Simulation summary

crystal, symmetry, case, theory, remark, result
Cd5Hg3S8, P3m1, "-3% biaxial strain in the (0001) plane, other dimensions held", PET-MAD-S 1.6+D3(BJ) (machine-learned potential), -, strain energy Es 20.12 meV/atom; direction-averaged in-plane stress σip (positive for tension) -4.485 GPa
ZrIr2Zn, P4/mmm, -, HSE12s, -, mean atomic volume 15.4 Å³/atom
InSnSb, F-43m, -, PET-OMat-S (machine-learned potential), -, mean atomic volume 33.7 Å³/atom
titanite-type CaGe2O5, C2/c, -2% uniaxial strain along [010], DFT-r2SCAN, -, calculated energy band gap 3.57 eV
Cu2HgSnTe4, I-42m, +1.5% biaxial strain in the (001) plane, PET-MAD-S 1.6 (machine-learned potential), -, lowest zone-center optical phonon frequency (negative if imaginary) 40.89 cm-1
ZnO, F-43m, -0.8% uniaxial strain along [110], optB86b-vdW, -, strain energy Es 0.268 meV/atom; uniaxial stress σ (positive in tension) -0.860 GPa
Ag2HfWO6, R-3, -, PET-OMAD-S (machine-learned potential), -, Hill shear modulus 65.81 GPa; polycrystalline Young's modulus (Hill) 176.2 GPa; elastic tensor component C11 282.4 GPa; elastic tensor component C12 128.6 GPa; elastic tensor component C13 145.0 GPa; elastic tensor component C33 238.1 GPa
CaMgAgEu, F-43m, -, DFT-PBEsol, not the ground state; without LO-TO splitting, highest phonon wavenumber at q = 0 (without LO–TO splitting) 203 cm-1